With PET-OMAD-S (machine-learned potential), we obtain for Ti10Sn7 in P-31m a lowest optical phonon at the zone centre (negative if imaginary) of 69.85 cm⁻¹.
Calculations on Hf2ZrNbN3 in R3m with PET-OMat-S (machine-learned potential) yield a lowest optical phonon at the zone centre (negative if imaginary) of 67.37 cm⁻¹.
With r2SCAN meta-GGA, we obtain for MnFe2Ni in R-3m (remark: doubtful) a lowest optical phonon at the zone centre (negative if imaginary) of 98.42 cm⁻¹.
With DFT (PBEsol), we obtain for RhCo2Ni in P4mm a lowest optical phonon at the zone centre (negative if imaginary) of 137.4 cm⁻¹.
Calculations on BiSb5Se6Te3 in Cm with MACE-MPA-0+D3(BJ) (machine-learned potential) yield a lowest optical phonon at the zone centre (negative if imaginary) of 41.32 cm⁻¹.
Calculations on La2PdNiCu in P21/m with PET-OMat-S (machine-learned potential) yield a lowest optical phonon at the zone centre (negative if imaginary) of 40.16 cm⁻¹.
Calculations on PbCdZn2Se4 in I-4 with DFT (PBEsol) yield a lowest optical phonon at the zone centre (negative if imaginary) of 35.94 cm⁻¹.
Calculations on In2Al2PSb3 in Cm with DFT (PBEsol) yield a lowest optical phonon at the zone centre (negative if imaginary) of 39.42 cm⁻¹.